Formula; Symmetry; Method; E_hull [meV per atom]; Cohesive energy [eV per atom]; D_calc [g/cc]; Formation energy per atom including spin-orbit coupling [eV per atom]
C₁₄H₈AuFeN₇; C2/m; r2SCAN+rVV10; 211; 5.39; 2.51; 0.060